First-principles data

aqueous-phase scission of the germanium–oxygen bond in Ge(OH)-OGeOH (a molecular model for GeO) by HF, associative pathway, 3 additional explicit waters, etchant concentration 1 mol/L; ωB97M-V/SMD//B3LYP-D4 (remark: this method missed its lab check; no saddle was found, so a constrained structure stands in for it); first transition-state Gibbs energy referenced to infinitely separated reactants (germanium–fluorine bond formation and 2 hydrogen transfers, 25 °C): 26.8 kJ/mol; Gibbs energy of the fourth transition state relative to the separated reactants (Ge-O forms and Ge-O breaks, 25 °C): -9.3 kJ/mol